We ran PBEsol+D3(BJ) on H₂InI₃Br₂ in #1 and found that its mean atomic volume is 29 Å³ per atom.
We ran r2SCAN+D3(BJ) on SiSSe in #12 ((001) plane strained biaxially by -1.5%) and found that its elastic strain energy is 2.781 meV/atom and its mean in-plane normal stress in the tension-positive convention is -1.159 GPa.
When ScZr₃Ga₂ in #115 is calculated with DFT (PBEsol), the mean atomic volume is 20 Å³ per atom.
We ran DFT (r2SCAN) on Bi3Sb2Te in P-3m1 and found that its mean atomic volume is 33 Å³ per atom.
When ZnSiN2 in R-3m is calculated with PET-OMat-S (machine-learned potential), the mean atomic volume is 9 Å³ per atom.
We ran hybrid DFT (HSE06) on Zr5Mo in C2/m (-1.2% biaxial strain in the (001) plane) and found that its mean atomic volume is 22 Å³ per atom.
We ran PET-OMAD-S (machine-learned potential) on LaRhPb₃ in #107 (remark: without LO-TO splitting) and found that its highest-frequency Γ mode without LO–TO splitting is 200 cm-1.
We ran TASK on CdAs2 in I4122 (-2.4% uniaxial strain along [110], other dimensions held) and found that its computed bandgap is 0.9 eV. In experiments on unstrained CdAs2 (I4122), the band gap is 1.0 eV (298 K).
We ran DFT (PBEsol) on Cu₂GeSTe₂ in #44 (-1.5% [001] uniaxial strain) and found that its density of electronic states g(E) within roughly 0.2 eV on either side of the Fermi level is 0.263 states/eV per atom, its elastic strain energy is 0.527 meV/atom and its tension-positive uniaxial stress is -0.482 GPa.
When MoSi in #198 is calculated with hybrid DFT (HSE06) (remark: without LO-TO splitting), the highest-frequency Γ mode without LO–TO splitting is 446 cm-1.
When Ir₅Ni in #123 is calculated with DFT (PBEsol) (remark: without LO-TO splitting), the highest-frequency Γ mode without LO–TO splitting is 254 cm-1.
We ran HSE03 on NbAsP in #129 (using the HfAsP cell parameters) and found that its density of electronic states g(E) within roughly 0.2 eV on either side of the Fermi level is 0.360 states/eV per atom.